Simulation summary

| formula | symmetry | case | functional | remark | result |
|---|---|---|---|---|---|
| Sc4O | I41/amd | - | r2SCAN+rVV10 | - | volume per atom 19.2 A^3/atom |
| BaZnS2 | #62 | - | strained cells' stresses (r2SCAN+rVV10) | - | AMSET input longitudinal modulus 93 GPa |
| Na2VS2F | #164 | - | r2SCAN+rVV10 | the magnetic order is undecided | maximum local magnetic moment 1.64 Bohr magnetons; net magnetization 0.00 T |
| NaSn4Se8 | P-3m1 | - | r2SCAN+rVV10 | - | volume per atom 27.8 A^3/atom |
| Ac3Pt8Au | #160 | - | r2SCAN | - | crystal density 16.64 g/cc; formation energy with respect to competing phases 6 meV per atom; cohesive energy 5.92 eV per atom; density of states at the Fermi energy 0.56 per eV per atom |
| Cd2Sn2As3P | C2 | - | HSE06 | k-mesh untested | 300 K lattice thermal conductivity (LTC) along a from the Peierls–Boltzmann equation using HSE06 9.85 W/m·K; HSE06 phonon thermal conductivity in the b direction at 300 K from Boltzmann transport theory 10.05 W/m·K; lattice thermal conductivity along the c axis at 300 K (BTE, HSE06) 9.11 W/m·K; Tr(κL)/3 of the isotope-pure crystal at 300 K from the phonon Boltzmann equation with HSE06 9.83 W/m·K; lattice thermal conductivity along the most conductive direction at 300 K from the Boltzmann transport equation with HSE06 10.05 W/m·K |
| AgGa5Te8 | #111 | temperature: 600, bands: hse06, carriers: electrons, doping: 19 | strained cells' stresses (r2SCAN+rVV10) | - | AMSET input longitudinal modulus 60 GPa |
| CaHf4N5 | #87 | - | r2SCAN | - | formation energy per atom -1.84 eV per atom |
| Bi4MgTe7 | P-3m1 | - | r2SCAN+rVV10 | - | computed bandgap energy 0.82 eV |
| ZnBeO2 | #33 | temperature: 300 | r2SCAN | - | largest principal value of the r2SCAN BTE lattice thermal conductivity tensor at 300 K 24.08 W/m·K; isotopically pure average lattice thermal conductivity at 300 K (r2SCAN, BTE) 24.08 W/m·K; four-phonon (4ph) share of scattering among the phonons responsible for heat transport at 300 K from the Peierls–Boltzmann equation in r2SCAN 4.0 %; mean free path above which phonons carry half of the heat at 300 K (Boltzmann transport, r²SCAN) 198.8 nm; lattice thermal conductivity along the a axis at 300 K from the Boltzmann transport equation with r2SCAN 20.82 W/m·K; lattice thermal conductivity along the b axis at 300 K (BTE, r2SCAN) 23.87 W/m·K |
| Ag2ZnSiS4 | Pc | - | ensemble Monte Carlo (on r2SCAN's valleys corrected by HSE06) | - | average electron transit velocity for the first 50 nm traveled in a 100 kV/cm field 2.04 10⁷ cm/s; electron vd (100 kV/cm) 1.50 10⁷ cm/s |
| Co4Ir5 | #71 | - | r2SCAN | - | formation energy per atom 0.07 eV per atom |